{"compound": "rhombohedral KBa2InBr6", "space_group": "R3, #146", "method": "GGA-PBEsol", "remark": "without LO-TO splitting", "maximum zone-center phonon frequency (no LO-TO splitting) [cm-1]": 130}
{"compound": "rhombohedral NaBa2CsCl6", "space_group": "R3, #146", "method": "r²SCAN", "remark": "without LO-TO splitting", "maximum zone-center phonon frequency (no LO-TO splitting) [cm-1]": 219}
{"compound": "hexagonal YZn2", "space_group": "P-62m, #189", "method": "SevenNet-0 (machine-learned potential)", "remark": "without LO-TO splitting", "maximum zone-center phonon frequency (no LO-TO splitting) [cm-1]": 171}
{"compound": "trigonal Ga3AlN3Sb", "space_group": "P3m1, #156", "method": "PET-OMat-S (machine-learned potential)", "remark": "without LO-TO splitting", "maximum zone-center phonon frequency (no LO-TO splitting) [cm-1]": 679}
{"compound": "trigonal BaSrZn2O2S2", "space_group": "P3m1, #156", "method": "MACE-MPA-0 (machine-learned potential)", "remark": "without LO-TO splitting", "maximum zone-center phonon frequency (no LO-TO splitting) [cm-1]": 604}
{"compound": "orthorhombic La2AuGe", "space_group": "Amm2, #38", "method": "GGA-PBEsol", "remark": "without LO-TO splitting", "maximum zone-center phonon frequency (no LO-TO splitting) [cm-1]": 153}
{"compound": "monoclinic ordered Zn0.5Cd0.5Se", "space_group": "Cm, #8", "system": "at 1 GPa", "method": "r²SCAN", "remark": "without LO-TO splitting", "maximum zone-center phonon frequency (no LO-TO splitting) [cm-1]": 218}
{"compound": "cubic CaCu4Cd", "space_group": "F-43m, #216", "system": "lattice fixed to that of CaCu4In", "method": "r²SCAN", "remark": "without LO-TO splitting", "maximum zone-center phonon frequency (no LO-TO splitting) [cm-1]": 244}
{"compound": "trigonal HgZn5S5Se", "space_group": "P3m1, #156", "method": "GGA-PBEsol", "remark": "without LO-TO splitting", "maximum zone-center phonon frequency (no LO-TO splitting) [cm-1]": 337}
{"compound": "LaFe2Si2", "space_group": "I4/mmm", "method": "r²SCAN", "remark": "doubtful; without LO-TO splitting", "maximum zone-center phonon frequency (no LO-TO splitting) [cm-1]": 428}
{"compound": "trigonal CaMgO2", "space_group": "P3_121, #152", "method": "HSE", "remark": "without LO-TO splitting", "maximum zone-center phonon frequency (no LO-TO splitting) [cm-1]": 641}
{"compound": "tetragonal YbRu2P2", "space_group": "I4/mmm, #139", "method": "GGA-PBEsol", "remark": "without LO-TO splitting", "maximum zone-center phonon frequency (no LO-TO splitting) [cm-1]": 426}
{"compound": "orthorhombic NbW3", "space_group": "Immm, #71", "system": "at 6 GPa", "method": "GGA-PBEsol", "remark": "without LO-TO splitting", "maximum zone-center phonon frequency (no LO-TO splitting) [cm-1]": 272}
{"compound": "Fe3CoPd2", "space_group": "P4/mmm", "method": "GGA-PBEsol", "remark": "without LO-TO splitting", "maximum zone-center phonon frequency (no LO-TO splitting) [cm-1]": 260}
{"compound": "trigonal Pt3Se4Te2", "space_group": "P3m1, #156", "system": "uniaxially strained by +0.8% along [11-20]", "method": "r2SCAN+D3(BJ)", "remark": "without LO-TO splitting", "maximum zone-center phonon frequency (no LO-TO splitting) [cm-1]": 217}
{"compound": "tetragonal InGa2Al2P5", "space_group": "I-4m2, #119", "system": "lattice fixed to that of InGa2Al2As5", "method": "r²SCAN", "remark": "without LO-TO splitting", "maximum zone-center phonon frequency (no LO-TO splitting) [cm-1]": 406}